When a neutral S atom on C's site in hydrogen-terminated 4H-SiC(11-20) surface (1.07 nm² cell) is calculated with rev-vdW-DF2//r²SCAN+rVV10 (remark: r2SCAN+rVV10 missed its lab check; includes a rearrangement of the surface), the segregation energy from the fifth atomic layer to the fourth atomic layer (negative if favourable) is -0.01 eV.